HSE06 on r²SCAN geometries predicts that a Ga atom (bonded to 5 O; 2.74 Å from the defect) at interstitial H (charge +1; as a hydroxyl; nearest metals In at 2.3 Å, Zn at 2.4 Å, Zn at 2.4 Å, Ga at 2.7 Å and In at 2.8 Å) in amorphous InGaZnO4 (cooled at 3 K/ps) (remark: such values missed their lab check; a learned potential made the glass; includes a lasting rearrangement of the glass) has a nuclear quadrupole coupling constant C_Q of ⁷¹Ga of -7.5 MHz.
r²SCAN gives a Ga atom (bonded to 4 O; 3.47 Å from the defect) at interstitial H (charge +1; as a hydroxyl; nearest metals Zn at 2.6 Å, In at 2.6 Å, In at 2.8 Å, Zn at 2.8 Å and Ga at 3.0 Å) in amorphous multicomponent oxide with In, Ga and Zn cations in a mole ratio of 1:1:2 (remark: such values missed their lab check; a learned potential made the glass; the sign means little, as η is near 1) a nuclear quadrupole coupling constant C_Q of ⁷¹Ga of -14.7 MHz and a η (EFG) of 0.90.
LAK on r²SCAN geometries gives a Ga atom (bonded to 5 O; to 4 O without the defect; 2.53 Å from the defect) at interstitial H (charge -1; as a hydroxyl; nearest metals Ga at 2.4 Å, Ga at 2.5 Å, Ga at 2.5 Å, Ga at 2.6 Å and Ga at 2.7 Å) in am-Ga₂O₃ (remark: such values missed their lab check; a learned potential made the glass; metals trap two of the electrons, and in HSE06 such forms are almost never as stable as charge +1; includes a lasting rearrangement of the glass) a nuclear quadrupole coupling constant C_Q of ⁷¹Ga of 13.1 MHz.